Computed values

pristine AlN (10-10) facet, surface Al atom (bonded to 3 N, and to N of the adsorbate; level with the adsorbate-free surface's top heavy atom; one of 2 alike) beside intact adsorbed SiMe2(NMe2)2, at a coverage of 1.08/nm² by PBEsol ΔSCF on r²SCAN+rVV10 geometries (remark: its lab check passed, but had no case like this; at best metastable, as a reacted form is lower) => Al 2p3/2 CLS relative to the substrate component 0.41 eV
pristine NiAl (110) facet, Al atom (bonded to 2 C and Cl, and to Ni of the surface) of intact adsorbed AlMe2Cl, at a coverage of 1.08/nm² by PBEsol ΔSCF on r²SCAN+rVV10 geometries (remark: its lab check passed, but had no case like this) => Al 2p3/2 CLS relative to the substrate component 0.03 eV
bare α-Al2O3(0001), surface Al atom (bonded to 3 O, and to I of the adsorbate; 0.4 Å above the adsorbate-free surface's top heavy atom; one of 3 alike) beside reacted TiI4 (split into I3Ti (on Al and O) and I (on Al)), coverage 0.73 per nm² by HSE06 ΔSCF on r²SCAN+rVV10 geometries (remark: its lab check passed, but had no case like this; other products may be lower) => Al 2p3/2 CLS relative to the substrate component 0.40 eV
α-cristobalite SiO2(101) with 4.9 single silanols per nm², Al atom (in C3H7AlO; bonded to O, and to 2 O of the surface) of the adsorbed product of the step O-AlMe(OiPr)* + H → O-Al(OiPr)* + CH4 (earlier: AlMe2(OiPr) monomer binds at O-H and loses Me as CH4), coverage 0.61 per nm² by r²SCAN ΔSCF on r²SCAN+rVV10 geometries (remark: not checked against measurements; the product may have lower forms) => Al 2p3/2 XPS chemical shift with respect to Al bound to O and 2 C in gas-phase dimethylaluminium isopropoxide 0.58 eV, initial-state part of the Al 2p3/2 shift (relative to Al bonded to O and 2 C in gaseous AlMe2(OiPr)) 1.33 eV, final-state (screening) part of the Al 2p3/2 shift (relative to Al bonded to O and 2 C in gaseous AlMe2(OiPr)) -0.75 eV
bare RuAl(110), surface Al atom (bonded to 6 Ru and 3 Al, and to F of the adsorbate; level with the adsorbate-free surface's top heavy atom) beside reacted MoF6 (split into F5Mo (on Al and Ru) and F (on Al and Ru)), coverage 1.00 per nm² by RPBE ΔSCF on r²SCAN+rVV10 geometries (remark: its lab check passed, but had no case like this; other products may be lower) => Al 2p3/2 CLS relative to the substrate component 0.63 eV
gaseous chlorodiethylaluminium (AlEt2Cl), Al atom (bonded to 2 C and Cl), gas phase, single molecule by r²SCAN ΔSCF on r²SCAN+rVV10 geometries (remark: its lab check passed, but lacked some of these elements) => shift in Al 2p3/2 core ionisation energy relative to aluminum attached to 3 Cl in AlCl3 gas -2.54 eV, Al 2p3/2 BE shift, initial-state part (reference: Al bonded to 3 Cl in gas-phase AlCl3) -2.43 eV, Al 2p3/2 core-level shift minus its initial-state part, relative to Al bonded to 3 Cl in gas-phase AlCl3 -0.11 eV
gaseous triisopropylaluminium (Al(iPr)3), Al atom (bonded to 3 C), isolated molecule by PBEsol ΔSCF on r²SCAN+rVV10 geometries (remark: its lab check passed, but lacked some of these elements) => shift in Al 2p3/2 core ionisation energy relative to aluminum attached to 3 Cl in AlCl3 gas -3.76 eV
Si(100)(2×1) with 0.5 ML OH and 0.5 ML H paired on each dimer, with OH confined to one side of the row, Al atom (bonded to 3 C, and to O of the surface) of intact adsorbed AlMe3, at a coverage of 0.85/nm² by r²SCAN ΔSCF on r²SCAN+rVV10 geometries (remark: not checked against measurements; at best metastable, as a reacted form is lower) => XPS chemical shift of Al 2p3/2 with respect to Al bound to 3 C in gaseous trimethylaluminium -2.55 eV, initial-state part of the Al 2p3/2 shift (relative to Al bonded to 3 C in gaseous AlMe3) -1.04 eV, final-state (screening) part of the Al 2p3/2 shift (relative to Al bonded to 3 C in gaseous AlMe3) -1.51 eV
bare Rh(111), Al atom (in C4H10AlO; bonded to O and C, and to 2 Rh of the surface) of reacted AlMe2(OiPr) (split into C4H10AlO (on Rh) and CH3 (on Rh)), coverage 1.01 per nm² by PBEsol ΔSCF on r²SCAN+rVV10 geometries (remark: not checked against measurements; other products may be lower) => core-level Al 2p3/2 binding-energy shift (relative to Al bonded to O and 2 C in gaseous AlMe2(OiPr), after adding the adsorbate-free surface's work function) -1.72 eV
p(2×2) asymmetric-dimer reconstruction of clean Ge(100), Al atom (in C2H6Al; bonded to 2 C, and to Ge of the surface) of reacted AlMe3 (split into C2H6Al (on Ge) and CH3 (on Ge)), at a coverage of 0.78/nm² by PBEsol ΔSCF on r²SCAN+rVV10 geometries (remark: not checked against measurements; other products may be lower) => XPS chemical shift of Al 2p3/2 with respect to Al bound to 3 C in gaseous trimethylaluminium -1.48 eV
gaseous chlorodimethylaluminium dimer ([AlMe2Cl]2), Al atom (bonded to 2 C and 2 Cl; one of 2 alike), gas phase, single molecule by r²SCAN ΔSCF on r²SCAN+rVV10 geometries (remark: its lab check passed, but lacked some of these elements) => shift in Al 2p3/2 core ionisation energy relative to aluminum attached to 3 Cl in AlCl3 gas -2.56 eV, Al 2p3/2 BE shift, initial-state part (reference: Al bonded to 3 Cl in gas-phase AlCl3) -2.33 eV, Al 2p3/2 core-level shift minus its initial-state part, relative to Al bonded to 3 Cl in gas-phase AlCl3 -0.23 eV
Mo(110) with half a monolayer of O adsorbed at three-fold hollows in a (2×1) pattern, Al atom (bonded to 3 C, and to O of the surface) of intact adsorbed AlEt3, at a coverage of 0.89/nm² by RPBE ΔSCF on r²SCAN+rVV10 geometries (remark: not checked against measurements; at best metastable, as a reacted form is lower) => core-level Al 2p3/2 binding-energy shift (relative to Al bonded to 3 C in gaseous AlEt3, after adding the adsorbate-free surface's work function) -1.37 eV
hydroxylated wurtzite ZnO(0001), with 5.6 bridging OH per nm², Al atom (in AlCl2; bonded to 2 Cl, and to 2 O of the surface) of the adsorbed product of the step O-H* + AlCl3 → O-AlCl2* + HCl, coverage 0.92 per nm² by r²SCAN ΔSCF on r²SCAN+rVV10 geometries (remark: not checked against measurements; the slab has an unscreened polarization field; the product may have lower forms) => shift in Al 2p3/2 core ionisation energy relative to aluminum attached to 3 Cl in AlCl3 gas -5.16 eV, Al 2p3/2 BE shift, initial-state part (reference: Al bonded to 3 Cl in gas-phase AlCl3) -3.95 eV, Al 2p3/2 core-level shift minus its initial-state part, relative to Al bonded to 3 Cl in gas-phase AlCl3 -1.21 eV